DFT results

Task: estimate the PET-OMAD-S (machine-learned potential) result for Pb4S3Se (100) (Pmmn, no. 59) (10.5 Å film).
Answer: surface energy 0.54 J/m²

Q: What does PBEsol+SOC give for Bi substituting for Li (site 2 of 2) in hexagonal LiO (P63/mmc) (1 in 16) (remark: doubtful: the moment doesn't fit the electron count, so bands are partly filled on this k-mesh)?
A: The net spin moment of the cell is 0.911 μB, the largest spin moment on one atom is 0.427 μB and the largest orbital moment on one atom, in size is 0.017 μB.

Q: What does GGA-PBEsol give for an Au-for-Ga substitution (Au_Ga) in Heusler Co2MnGa (1 in 8)?
A: The density of states within about 0.4 eV of the Fermi level is 0.860 states/eV per atom, the spin polarisation near the Fermi level is 41.99 %, the net spin moment of the cell is 32.54 μB and the largest spin moment on one atom is 2.729 μB.

Q: What does r2SCAN meta-GGA give for an In-for-Si substitution (In_Si) (site 3 of 4) in 8H-carborundum (P63mc, no. 186) (3.12% In)?
A: The lattice constant a is 3.091 Å, the lattice constant c is 20.29 Å, the mean distance from the doped site to its 4 nearest neighbours is 2.118 Å and the change in volume per atom is 1.569 %.